Simulation summary

With rev-vdW-DF2, we obtain for Si in place of one Ti atom 0.4 Å below the Si/Ti-terminated TiSi(210) surface (axes b < c < a) a h_Si above the clean-surface top atomic plane of -0.58 Å, an off-center displacement of Si of 0.51 Å, a distance from the Si atom to its nearest Si neighbor of 2.40 Å, a shortest Si–Ti distance of 2.75 Å, a Si Bader charge of -0.21 e and a maximum atomic displacement d_max in the host of 0.23 Å.